According to DFT-LDA, LaYAl$_2$O$_6$ (P4/mmm) (remark: doubtful: it includes the strain energy of another functional's geometry) has a formation energy of -3.72 eV/atom.
According to MACE-MPA-0 (machine-learned potential), HfTaO$_4$ (P2$_1$/c) has an elastic Debye temperature of 373.1 K.
According to DFT (PBEsol), ordered Al$_{0.5}$In$_{0.5}$N (Cmmm) (fixed ScInN$_2$ cell) (remark: doubtful) has a mean electronic relative permittivity of 9.242 and a long-wavelength refractive index (mean over directions) of 3.040.
At the DFT (r2SCAN) level, ordered Mg$_{0.125}$Zn$_{0.875}$S$_{0.75}$Se$_{0.25}$ (P3m1) (-3% biaxial strain parallel to (0001)) shows a mean electron effective mass of 0.19 m_e.